[Ru(C4H5NO4)(H2O)3]+ in aqueous media, octahedral, doublet, ligand bound by 1 amine N and 2 carboxyl O; ligand, in any protonation state: L-aspartate by B3LYP-D4/C-PCM with no outer waters => bond distance d(O–H) for the H with the most positive atomic charge 0.973 Å, zero-point energy (ZPE) 472.2 kJ/mol, CN of Ru 6